Calculated properties

Task: estimate the r2SCAN meta-GGA result for Ca₅CuZn₄ (P4/mmm, no. 123).
Answer: unscreened Drude plasma energy 5.77 eV, lowest of the three principal unscreened plasma energies 5.49 eV, lowest-energy plasmon 9.73 eV, LSPR quality factor −ε′/ε″ (λ = 633 nm) 0.60, solar absorptivity of the opaque material 29 % and fraction of daylight transmitted by a 10-nm-thick film 45 %

Q: What does r2SCAN+rVV10 give for LaAsSe (P2₁/m, no. 11)?
A: The ε″ (interband, 3 eV) is 9.2 and the ε″ (interband, 5 eV) is 11.